Calculated properties

compound & system & theory & remark & magnetic moment within the fragment of 1 Al and 1 Cl's atomic spheres (at 65.42 fs) [μB] & magnetic moment within the fragment of 1 Al and 1 Cl's atomic spheres (at 80.42 fs) [μB] & magnetic moment within the fragment of 1 Al and 1 Cl's atomic spheres (at 93.92 fs) [μB] \\
\hline
reconstructed amorphous Al$_{2}$O$_{3}$ with OH, plus 0.9 HCl per nm² & recoil ejection of AlCl from the surface, kick along the outward normal to the group fragment of 1 Al and 1 Cl as a whole, which has 4 Al-O bonds to the surface and whose Al lies 2.50 Å below the highest atom, 1.11 nm² cell at 0 K, one trajectory after a recoil of 20.39 eV & r²SCAN molecular dynamics & a learned potential made the glass & 0.36 & 0.35 & 0.35 \\